Calculated properties

formula; system; theory; remark; result
low-density amorphous InGaZnO4 (4.75 g/cm³) with one O atom replaced by F; mean over 4 sites with 2 In + 1 Ga around the defect's anion; HSE06 hybrid DFT; "a learned potential made the glass; not checked against measurements; a lower hop is often missed; one hop doesn't show how mobile it is"; lowest barrier to a single site-to-site hop of F, q = +1 1.80 eV
H_i defect in amorphous In-Sb oxide, cation ratio In:Sb = 5:1; site-averaged; r2SCAN meta-GGA; "a learned potential made the glass; not checked against measurements"; minimum activation energy for a single proton jump to another O, charge state +1 0.66 eV